Q: What does PET-MAD-S 1.6 (machine-learned potential) give for Cd$_{3}$BeS$_{3}$Se (P4/mmm)?
A: The elastic constant C44 is 42.00 GPa, the Poisson's ratio (Hill average) is 0.293, the longitudinal speed of sound in a polycrystal is 4.907 km/s, the transverse speed of sound in a polycrystal is 2.656 km/s and the elastic Debye temperature is 328.3 K.

Task: estimate the HSE06@PBE result for ordered W$_{0.75}$Mo$_{0.25}$O$_{3}$ (Pmmm) ((010) in-plane biaxial strain of -0.8%).
Answer: theoretical smallest direct gap 1.960 eV

Q: What does B3PW91 give for kesterite copper cadmium germanium selenide (I$\bar{4}$)?
A: The theoretical smallest direct gap is 1.257 eV.
When Cu2CdGeSe4 (α, stannite type, I-42m) is measured, the band gap is 1.29 eV.

Task: estimate the HSE06 result for NiCo$_{2}$Pd (P3m1).
Answer: theoretical band gap 0.00 eV